First-principles data

Crystal  Space group  Case  Functional  Remark  Result
B11 TiAu  #129  gold-site cadmium, 1/16 substitution  r²SCAN  -  cell parameter a 3.321 Å; length of lattice vector c 6.131 Å; average bond length at the dopant site (14 nearest neighbors) 3.006 Å; change in cell volume per atom 0.427 %
ordered RuCl₂.₅Br₀.₅  #38  chlorine-site selenium (site 1 of 3), 1/20 substitution  r2SCAN+D3(BJ)  -  substitutional energy 0.97 eV
HgP2  P43212  Sb substituting for P (next to 2 P), 1 in 32  r²SCAN  -  cell parameter a 5.324 Å; length of lattice vector c 19.79 Å; average bond length at the dopant site (2 nearest neighbors) 2.485 Å; change in cell volume per atom 1.437 %
MgMoF₆  #12  sheet, 2 ML  r2SCAN+D3(BJ)-ATM  -  cleavage energy 0.25 J m-2
Hf₃Ti₃GeSi₂  #189  -  r²SCAN  -  cell parameter a 7.022 Å; length of lattice vector c 3.644 Å; density 8.622 g/cm³; mean nearest-neighbour distance 2.659 Å; minimum atomic pair distance r_min 2.551 Å
CoMg₈  #189  -  PET-OMat-S (machine-learned potential)  -  Hill-averaged shear modulus G_H 19.30 GPa; Young's modulus E in the Hill approximation 49.21 GPa; C11 63.73 GPa; C12 28.96 GPa; C13 21.26 GPa; C33 58.85 GPa
Ca₂Pt₇GaP₃  #22  -  SCAN+rVV10  -  density of states within about 0.4 eV of the Fermi energy 0.321 states/eV per atom
Ru₃PtGa₄  #166  gallium-site silicon (14-fold site), 1/16 substitution  r2SCAN+SOC  doubtful: it includes the strain energy of another functional's geometry  substitutional energy -0.52 eV
Ca₂AlF₈(1 0 0) surface  #12  d_slab = 13.1 Å  HISS  doubtful: it includes the strain energy of another functional's geometry  specific surface energy 0.62 J m-2
WCo₃Al₂(1 1 0) surface  #123  d_slab = 3.9 Å  PET-OMat-S (machine-learned potential)  -  specific surface energy 2.42 J m-2
MgCd₂Zn₄O₇  #8  neutral oxygen vacancy defect (site 4 of 7), relative to the pure elements, supercell of 42 atoms  r²SCAN  -  E_f 4.22 eV
ordered Hf₀.₂₅Zr₀.₇₅Se₂  #166  neutral lithium interstitial, relative to the pure elements, supercell of 24 atoms  rev-vdW-DF2  doubtful: it includes the strain energy of another functional's geometry  E_f -1.74 eV
SrCu₃O₄  #223  copper-site indium, 1/12 substitution  r²SCAN  -  density of states within about 0.4 eV of the Fermi energy 0.370 states/eV per atom
Pt  -  (111) film, film thickness ~9 Å  PBEsol  -  cell parameter a 2.770 Å; mean nearest-neighbour distance 2.762 Å; separation of the outermost nuclei along the surface normal 6.779 Å
CoPdNi₂(1 1 0) surface  #123  d_slab = 5.4 Å  r²SCAN  -  calculated electronic band gap 0.00 eV
Zr₄V₈W₄C₅N₃  #42  -  r²SCAN  -  average volume per atom 12.2 Å3/atom